Computed values

| formula | symmetry | case | functional | remark | result |
|---|---|---|---|---|---|
| Au5SiSb | P4/mmm | neutral Sb interstitial, 28-atom cell | WC | - | N(E) within ~0.4 eV of E$_F$ 0.313 states/eV per atom |
| Sc2InSe | R-3m | Sn substituting for In, 1 in 7 | HSE06 | - | N(E) within ~0.4 eV of E$_F$ 0.373 states/eV per atom |
| VW2 | I4/mmm | Ti substituting for V, 1 in 9 | r²SCAN+rVV10 | - | N(E) within ~0.4 eV of E$_F$ 0.581 states/eV per atom |
| LaPd$_6$Si$_4$ (lanthanum palladium silicide) | P-6m2 | - | BEEF-vdW | - | N(E) within ~0.4 eV of E$_F$ 0.458 states/eV per atom |
| Nb | P63/mmc | - | vdW-DF3-opt1 | - | N(E) within ~0.4 eV of E$_F$ 0.878 states/eV per atom |
| S$_2$Se$_6$TaW$_3$ | Pm | W$_{\mathrm{Se}}$[0] center (site 5 of 6), 24-atom host supercell | GFN1-xTB (tight binding) | - | N(E) within ~0.4 eV of E$_F$ 0.359 states/eV per atom |
| Sc6PtSe2 | P-62m | neutral Se interstitial, 27-atom cell | PBEsol | - | N(E) within ~0.4 eV of E$_F$ 0.867 states/eV per atom |
| TaNb3Pt12 | Fmm2 | - | r²SCAN+D3(BJ) | - | N(E) within ~0.4 eV of E$_F$ 0.542 states/eV per atom |
| Ir$_2$CuZn$_5$ intermetallic | I4/mmm | - | r²SCAN+D3(BJ)-ATM+SOC | doubtful | N(E) within ~0.4 eV of E$_F$ 0.329 states/eV per atom |
| LaZnC | C2/m | Al substituting for Zn, 1 in 8 | r²SCAN+rVV10 | - | N(E) within ~0.4 eV of E$_F$ 0.621 states/eV per atom |
| ScMnFe$_4$ intermetallic | F-43m | - | BEEF-vdW | - | N(E) within ~0.4 eV of E$_F$ 1.147 states/eV per atom; spin polarization near E$_F$ -10.15 %; largest atomic spin magnetic moment 3.508 μB |
| TaPt$_3$Se$_8$ (tantalum platinum selenide) | P-3m1 | S$_{\mathrm{Se}}$ center (site 2 of 4), sublattice concentration 1/24 | HSE06+D3(BJ) | - | N(E) within ~0.4 eV of E$_F$ 0.158 states/eV per atom |
| Ca$_6$Zn$_5$Sn intermetallic | Immm | - | PBEsol | - | N(E) within ~0.4 eV of E$_F$ 0.568 states/eV per atom; G$_H$ 23.63 GPa; VRH Young's modulus 58.76 GPa; Voigt-Reuss-Hill Poisson ratio ν$_{VRH}$ 0.243; v$_L$ (polycrystal) 4.216 km/s; transverse sound velocity v$_t$ of the polycrystalline aggregate 2.455 km/s |
| LaCr2Si2C | P4/mmm | neutral Si-on-Cr antisite, 24-atom cell | BEEF-vdW | - | N(E) within ~0.4 eV of E$_F$ 0.641 states/eV per atom; spin polarization near E$_F$ 4.86 %; net magnetic moment of the simulation cell (spin only) 3.874 μB; largest atomic spin magnetic moment 0.862 μB |
| Ni$_2$GaSi (nickel gallium silicide) | P4/mmm | Pd$_{\mathrm{Ni}}$ center, sublattice concentration 1/16 | HSE06 | - | N(E) within ~0.4 eV of E$_F$ 0.184 states/eV per atom |
| Mg$_3$Pt$_{12}$Ag intermetallic | P4/mmm | Zn$_{\mathrm{Mg}}$ center (site 1 of 2), sublattice concentration 1/6 | r2SCAN | - | N(E) within ~0.4 eV of E$_F$ 0.734 states/eV per atom |